DFT results

Crystal	Symmetry	Theory	Bulk elastic modulus [GPa]
Au2Sn3	P63/mmc, hexagonal	PET-MAD-S 1.6 (machine-learned potential)	79
BaSr3SeTe3	Amm2, orthorhombic	DFT-PBEsol	37
Sr4Sn2Bi5	P2/m, monoclinic	DFT-PBEsol	38
Ti2WC2	R3m	DFT-PBEsol	253